Simulation summary

When the rearranged hydroxylated hexagonal La2O3(0001) surface with OH groups, after substitution of F for 5.0 OH per nm² (1.20 nm² slab cell) is calculated with r2SCAN+rVV10, the mean Bader charge of added F bonded to 3 La is -0.82 e and the mean length of the F-La bonds formed by added F with La coordination number 3 is 2.481 Å. When MoCl3 adsorbate on Mo5Si3(110), Si-terminated is calculated with r2SCAN+rVV10//rev-vdW-DF2 (remark: the same calculation in rev-vdW-DF2 missed its lab check), the adsorbate binding energy (negative = attractive) is -4.78 eV and the formation energy relative to Mo(s), HCl(g) and H2(g) is -4.09 eV. When the reaction Ir(cyclo[CCH2CH2CHCHCH2CH2CH])(Cp)* → Ir(Cp)* + cyclo[CCH2CH2CHCHCH2CH2CH]* on Ir(111) is calculated with rev-vdW-DF2 (remark: this method puts whole depositions too far uphill), the reaction energy at infinite separation of the adsorbed species is 0.15 eV. We ran DFT-HSE06 on Al substituting for Hf in a stack of amorphous HfO2 sandwiched between Ti3AlC(001) electrodes (in a-HfO2, 9.1 Å from the outermost atomic plane of the electrode at interface 2, coordinated by 7 O, 7.2×10¹³ cm⁻²) (remark: one site in one model; run without spin; a hybrid's energy for a metal is a doubtful reference; not checked against measurements) and found that its formation energy at the electrode's Fermi level, against fcc Al and hcp Hf is 0.83 eV. We ran DFT-r2SCAN on a free-standing (100) slab, 1.04 nm thick, of ruthenium aluminide (space group Pm-3m) (7 atomic planes thick, aluminum outermost on each side) (remark: not checked against measurements) and found that its formation energy per atom relative to the bulk compound at 0 K (chemical potential of excess atoms taken from aluminum metal) is 0.104 eV per atom and its surface energy per nominal area at 0 K (excess atoms referenced to Al metal) is 0.66 J/m². When ZrO2 (polar orthorhombic, Pca2_1) with Y on 6.25% of cation sites and O-site vacancies of which 1.56% of O sites are compensating and 3.12% uncompensated (fully relaxed, single Zr30Y2O61 SQS) is calculated with DFT-PBEsol (remark: not checked against measurements), the average low-frequency dielectric constant at constant strain is 27.1, the mean optical dielectric constant is 5.94, the clamped static relative permittivity along a (long axis) is 23.2, the b-axis static k value at fixed strain is 28.7 and the static dielectric tensor component ε33 at fixed strain, with 3 along the polar axis c is 29.4. When an O vacancy (charge +1; the missing O was bonded to 3 In; nearest metals In at 2.1 Å, In at 2.2 Å, In at 2.6 Å, In at 3.3 Å and Zn at 3.5 Å) in amorphous In-Ga-Zn oxide (In:Ga:Zn = 2:1:2) is calculated with DFT-r2SCAN (remark: not checked against measurements; a learned potential made the glass; this form is never the stable one in HSE06), the standard deviation of the full EPR spectrum due to In, Ga and H hyperfine splittings is 314.0 mT, the root-mean-square width of the entire electron spin resonance spectrum arising from indium, gallium and hydrogen hyperfine interactions (neglecting the nucleus that broadens it most) is 46.8 mT and the spin participation number divided by the number of atoms in the cell (N ≈ 160) is 0.050. When the reaction [C6H6N]* + WCl5 → Cl* + [C6H6N]WCl4 at a full inhibitor layer of aniline (bound by aniline → C6H6N* + ½ H2; 4.5 per nm²) on clean (100)-oriented TiN surface (10 Pa gas pressure, 1.78 nm² cell) is calculated with transition-state theory on optB88-vdW//r2SCAN+rVV10 (remark: not checked against measurements; an inhibitor lifts off the surface, over an unknown barrier; from a constrained structure, not a true saddle; in the adsorbed product the ligand only bridges to the surface; its electronic state is in doubt; the adsorbed precursor is ionized, so this holds only at about one per cell; the separated products may be too high; with estimated vibrations), the log10(r_net / s⁻¹) per site at 250 °C, competing reactions neglected is 4.1, the log10(r_net / s⁻¹) per site at 400 °C, competing reactions neglected is 4.0 and the log10(r_net / s⁻¹) per site at 550 °C, competing reactions neglected is 4.0. We ran DFT-HSE06 on an interstitial H atom in hafnon (hafnium silicate) (charge 0, spin 1/2, about C2 symmetry, nucleus: Hf with 8 O at 2.11 to 2.26 Å, 3.23 Å from the atom with the most spin, mean of 2 alike) (remark: this charge is never the stable one; the isotropic part lacks core polarization) and found that its A_iso(¹⁷⁷Hf) is -2.77 MHz and its dipolar ¹⁷⁷Hf hyperfine coupling constant T (A∥ = a_iso + 2T) is 0.20 MHz. We ran DFT-r2SCAN on Ti at the Σ13 (510)[001] STGB in fcc Cu (substitutional at a Cu site 3.5 Å from the GB plane, one solute per 0.98 nm²) (remark: this method missed its lab check) and found that its E_seg vs. substitutional solute in bulk Cu (E_seg < 0: segregation favored) is -0.15 eV. When an isolated slab with 8 metal-atom layers built from bulk P42/nmc Hf0.5Zr0.5O2 in the (001) orientation (indexed on a 3.6 × 3.6 × 5.2 Å cell, Hf and Zr in alternate planes, in-plane lattice relaxed, with areas as cut, bare) is calculated with HSE06 on r2SCAN+rVV10 geometries (remark: not checked against measurements; the film left that phase as it relaxed, and what it became depends on the search), the slab energy in excess of the bulk crystal divided by the total area of both surfaces is 0.808 J/m², the ΔE vs. bulk monoclinic (P21/c) is 285.9 meV per cation and the size of the vacuum-level shift from one face to the other is 0.01 eV. When the band of the skeletal bend at C bonded to Mo and O (mixed with the skeletal bend at Mo bonded to five C and O; skeletal bend at O bonded to C and Hf; the highest in wavenumber of 3 such; 2 modes per cell) at the reacting site after the step Mo(CO)6 → Mo(CO)5* + CO on hydroxyl-terminated monoclinic HfO2(-111) with 2.3 terminal and 2.3 bridged OH per nm² (1.3 nm² per periodic cell) is calculated with DFT-PBEsol (remark: not checked against measurements; the product may have lower forms), the infrared intensity I⊥ (per cell, field perpendicular to the surface plane) is 1.3 km/mol. We ran a collision-limit estimate on r2SCAN-D4//PBE0-D3(BJ) on the gas-phase reaction GaF3(PMe3) → GaF3 + PMe3 (remark: not checked against measurements) and found that its upper-limit estimate of log10(k∞ / s⁻¹) at T = 200 °C is -1.0, its upper-limit estimate of log10(k∞ / s⁻¹) at T = 300 °C is 2.3 and its upper-limit estimate of log10(k∞ / s⁻¹) at T = 400 °C is 4.6. When a Ga atom (neighbours O at 1.86, 1.89, 1.93, 1.98 and 2.14 Å; nearest metal Ga at 2.73 Å; 2.39 Å from the defect) at an O vacancy holding two H (charge +1; as two H on metals; the missing O was bonded to 2 Ga and 2 Zn; nearest metals Ga at 2.0 Å, Zn at 2.0 Å, Zn at 2.3 Å, Ga at 2.4 Å and Ga at 3.3 Å) in gallium zinc oxide (amorphous, 5 Ga per 1 Zn) is calculated with HSE06 on r2SCAN geometries (remark: a learned potential made the glass; this form is never the stable one in HSE06), the s-orbital spin population in the atom's PAW sphere is -0.004 electrons, the p-projected spin density integrated over the atomic PAW sphere is -0.005 electrons and the l = 2 spin population in the atom's PAW augmentation sphere is 0.000 electrons. When the second intermediate in the aqueous cleavage of the Si-O bond of SiF3-OSi(OH)3 (a cluster model of SiO2) by H3PO4 with H3O⁺ (3 further explicit waters, etchant at 1 mol/L, its parts already together, associative path; at this point: adduct) is calculated with B3LYP-D4/C-PCM, the length of the Si–O bond to the leaving group is 1.736 Å. When the gas-phase electron-impact dissociative ionization CuH + e⁻ → H⁺ + Cu + 2e⁻ is calculated with r2SCAN-D4//ωB97X-D3(BJ) (remark: not checked against measurements), the thermochemical threshold Eth(0 K) is 16.40 eV.